Computed values

WC gives a neutral missing Au atom (v_Au) in rhombohedral Nb₂AuC [R-3m, no. 166] (periodic cell with 28 atoms) an electronic DOS in a window of about ±0.4 eV centered on the Fermi energy of 0.546 states/eV per atom. DFT-LDA predicts that LaIr4Ge6 [I-42m] has an electronic DOS in a window of about ±0.4 eV centered on the Fermi energy of 0.344 states/eV per atom. r2SCAN meta-GGA gives Zn incorporated on the Al sublattice (Zn_Al) (next to 10 Al) in triclinic LaMnAl₁₁ [P-1, no. 2] (1 of 22 replaced) an electronic DOS in a window of about ±0.4 eV centered on the Fermi energy of 0.430 states/eV per atom. HSE06 hybrid DFT gives orthorhombic ordered Ba₀.₅Sr₀.₅FeRhP₂ [C222, no. 21] an electronic DOS in a window of about ±0.4 eV centered on the Fermi energy of 0.257 states/eV per atom, a G_VRH of 60.84 GPa, a Hill-averaged Young's modulus of 151.6 GPa, a frequency of the highest optical mode at Γ in the computed cell of 448.1 cm^-1, a mixing energy relative to BaFeRhP₂ and SrFeRhP₂ in the I-4m2 structure of 6.742 meV/atom and a Poisson's ratio νH in the Hill approximation of 0.246.